Simulation summary

Crystal & Symmetry & Method & Remark & Result \\
\hline
ZnSbTe2Cl & C2/m & HISS & - & hole mass (harmonic mean over directions) 0.288 m_e \\
K$_2$PdCdHgCl$_8$ & Cm, #8 & MACE-MPA-0 (machine-learned potential) & - & formation energy -1.2 eV per atom \\
HfTi2Ni2Si3 & Pm & HISS & - & density of states within about 0.4 eV of the Fermi level 0.466 states/eV per atom \\
Cs$_2$Rb$_4$Au$_6$Sb$_3$As & Pm, #6 & N12 & doubtful & hole mass (harmonic mean over directions) 0.505 m_e \\